{"formula": "reaction [TaO(OH)3(H2O)2] + Cl⁻ + H⁺ ⇌ [TaCl(OH)4(H2O)] + H2O in aqueous solution", "xc": "ωB97M-V/SMD//B3LYP-D4 with 12 explicit outer waters", "remark": "not checked against measurements, and ωB97M-V/SMD's mean absolute error on binding constants is 1.8 log units", "decimal logarithm of the equilibrium constant K at 25 °C": 0.0, "ΔG°_rxn(25 °C) [kJ/mol]": -0.2}
{"formula": "aqueous equilibrium [Zr(OH)4(H2O)2] + H2NSO3⁻ + H⁺ ⇌ [Zr(H2NSO3)(OH)3(H2O)3]", "case": "ligand, in any protonation state: sulfamate", "xc": "r2SCAN-D4/SMD//B3LYP-D4 with no outer waters and a literature proton hydration energy", "remark": "not checked against measurements, and ωB97M-V/SMD's mean absolute error on binding constants is 8.1 log units", "decimal logarithm of the equilibrium constant K at 25 °C": 3.0}
{"formula": "reaction [HfCl3(OH)(H2O)2] + Cl⁻ + H⁺ ⇌ [HfCl4(H2O)2] + H2O in aqueous solution", "xc": "ωB97M-V/SMD//B3LYP-D4 with 12 explicit outer waters plus a DLPNO-CCSD(T) correction found without them", "remark": "not checked against measurements, and ωB97M-V/SMD's mean absolute error on binding constants is 1.8 log units", "decimal logarithm of the equilibrium constant K at 25 °C": -0.6}
{"formula": "exchange equilibrium [Sn(HO2)2(OH)4]^2- + H2O2 <=> [Sn(HO2)3(OH)3]^2- + H2O in aqueous medium", "case": "ligand, in any protonation state: peroxide", "xc": "r2SCAN-D4/SMD//B3LYP-D4 with 12 explicit outer waters", "remark": "not checked against measurements, and ωB97M-V/SMD's mean absolute error on binding constants is 1.8 log units", "decimal logarithm of the equilibrium constant K at 25 °C": 2.6}
{"formula": "aqueous equilibrium [SbF3(OH)]⁻ + HF ⇌ [SbF4(H2O)]⁻", "xc": "r2SCAN-D4/SMD//B3LYP-D4 with no outer waters", "remark": "not checked against measurements, and ωB97M-V/SMD's mean absolute error on binding constants is 8.1 log units", "decimal logarithm of the equilibrium constant K at 25 °C": 3.9}
{"formula": "solution equilibrium [TiO(OH)4]^2- + C2H2O4 <=> [TiO(C2O4)(OH)2]^2- + 2 H2O with water as the solvent", "case": "ligand, in any protonation state: oxalate", "xc": "PBE0-D3(BJ)/SMD//B3LYP-D4 with no outer waters", "remark": "not checked against measurements, and ωB97M-V/SMD's mean absolute error on binding constants is 8.1 log units", "decimal logarithm of the equilibrium constant K at 25 °C": 28.4}
{"formula": "complexation reaction [VO(OH)3] + C6H6O2 ⇌ [VO(C6H5O2)(OH)2] + H2O in aqueous medium", "case": "ligand, in any protonation state: catecholate", "xc": "ωB97M-V/SMD//B3LYP-D4 with 12 explicit outer waters", "remark": "not checked against measurements, and ωB97M-V/SMD's mean absolute error on binding constants is 1.8 log units", "decimal logarithm of the equilibrium constant K at 25 °C": -0.2, "ΔG°_rxn(25 °C) [kJ/mol]": 1.0}
{"formula": "the aqueous equilibrium [SiO2(OH)2]²⁻ + C4H6O6 ⇌ [Si(C4H3O6)(OH)3]²⁻ + H2O", "case": "ligand, in any protonation state: L-tartrate", "xc": "r2SCAN-D4/SMD//B3LYP-D4 with 12 explicit outer waters", "remark": "not checked against measurements, and ωB97M-V/SMD's mean absolute error on binding constants is 1.8 log units", "decimal logarithm of the equilibrium constant K at 25 °C": 14.3}